[WC] AgIn8 (I4/mmm), at 2 GPa: DOS within ~0.2 eV of EF = 0.436 states/eV per atom
[DFT (PBEsol)] CrB-type YGe (Cmcm, orthorhombic): bulk modulus K = 87 GPa